Calculated properties

[r2SCAN shifted to the HSE06 gap] Li2YScSe4 (space group P2/m): index of refraction for 589 nm light polarized perpendicular to the bc-plane = 2.61, RI at 589 nm (along c) = 2.82, index of refraction for b-polarized light (589 nm) = 2.82
[r²SCAN] IrAuIn₄ (space group #123): Ir 5d partial density of states at the Fermi level per eV per Ir atom = 0.65, Au 5d partial density of states at the Fermi level per eV per Au atom = 0.081, In 5s partial density of states at the Fermi level per eV per In atom = 0.071, In 5p partial density of states at the Fermi level per eV per In atom = 0.39
[r²SCAN] K₂Ce(PO₄)₂ (space group #14): enthalpy of formation = -2.8 eV atom⁻¹
[r²SCAN] La₂CuZn₄Ga₃ (space group #115): mean Bader charge on lanthanum atoms = 1.49 e, mean Bader charge on copper atoms = -0.41 e, mean Bader charge on zinc atoms = -0.27 e, mean Bader charge on gallium atoms = -0.49 e